When the Co-Tc compound CoTc (P4/mmm) is calculated with PBE (remark: doubtful), the mixing enthalpy (reference states: Tc and Co, both in space group Fm-3m) is 8.572 meV/atom.
When the Co-Tc compound CoTc3 (Pm-3m) is calculated with PBE, the mixing enthalpy (reference states: Tc and Co, both in space group Fm-3m) is -34.25 meV/atom, the polycrystalline Poisson's ratio ν (Hill average) is 0.292, the aggregate compressional wave velocity VP is 6.624 km s⁻¹, the shear sound speed (polycrystalline) is 3.589 km s⁻¹ and the Debye temperature from elastic wave velocities is 502.2 K.